First-principles data

formula & case & functional & remark & result \\
\hline
free-standing (111) slab of polar orthorhombic (Pca21) ZrO$_{2}$ with 8 cation layers & c as the polar axis, uptake of 4 H$_{2}$O per surface in a 46 Å² cell & r²SCAN+rVV10 & not checked against measurements & distance between cation planes 1 and 2, counting from the positively polarised side 2.996 Å; distance between cation planes 2 and 3, counting from the positively polarised side 2.986 Å; distance between cation planes 3 and 4, counting from the positively polarised side 2.985 Å; distance between cation planes 4 and 5, counting from the positively polarised side 2.985 Å; distance between cation planes 5 and 6, counting from the positively polarised side 2.985 Å; distance between cation planes 6 and 7, counting from the positively polarised side 2.983 Å \\
a free-standing (110) film of 8 cation layers cut from monoclinic (P21/c) HfO2 & at +3% biaxial strain, bare & r²SCAN+rVV10 & not checked against measurements & interlayer spacing between cation layers 1 and 2 (numbered from the surface, averaged over both faces) 1.171 Å; interlayer spacing between cation layers 2 and 3 (numbered from the surface, averaged over both faces) 2.266 Å; interlayer spacing between cation layers 3 and 4 (numbered from the surface, averaged over both faces) 1.352 Å; interlayer spacing between cation layers 4 and 5 (numbered from the surface, averaged over both faces) 2.165 Å \\
free-standing (101) slab of nonpolar orthorhombic (Pbcn) Hf$_{0.5}$Zr$_{0.5}$O$_{2}$ with 3 cation layers & indices based on a 4.9 × 5.7 × 5.2 Å unit cell, layered Hf/Zr ordering, bare surfaces & r²SCAN+rVV10 & not checked against measurements; the film left that phase as it relaxed, and what it became depends on the search & interlayer separation Δz between cation planes 1 and 2 (plane 1 on the higher-vacuum-level side) 1.157 Å; interlayer separation Δz between cation planes 2 and 3 (plane 1 on the higher-vacuum-level side) 2.204 Å \\